Simulation summary

With r2SCAN, we obtain for a (110)-oriented surface of Zr-Ru-In compound Zr₃Ru₄In (Im3̄m) a surface energy σ of 2.22 J/m^2.